{"formula": "BiSbO3", "sg": "R3m", "xc": "r2SCAN", "mean electron mass [electron masses]": 0.40}
{"formula": "double perovskite barium lutetium tantalate", "xc": "r2SCAN", "mean electron mass [electron masses]": 0.66}
{"formula": "MnPtI6", "sg": "R-3", "xc": "r2SCAN+U", "mean electron mass [electron masses]": 1.47}
{"formula": "Ga4As3P", "sg": "P-43m", "xc": "r2SCAN+rVV10", "mean electron mass [electron masses]": 0.09, "experimental value": "GaP0.25As0.75 (alloy, F-43m): electron mass 0.15 m_e (5.7e+18 carriers per cm³, 300 K, n-type, reflectivity and Faraday rotation)"}
{"formula": "HgBr", "sg": "I4/mmm", "xc": "r2SCAN", "mean electron mass [electron masses]": 0.35}
{"formula": "thallium(I) tellurite (Tl2TeO3)", "sg": "C2", "xc": "r2SCAN", "mean electron mass [electron masses]": 1.45}
{"formula": "scheelite-type strontium tungsten oxide", "xc": "r2SCAN", "mean electron mass [electron masses]": 3.11}
{"formula": "PbSi3O8", "sg": "Immm", "xc": "r2SCAN", "mean electron mass [electron masses]": 0.35}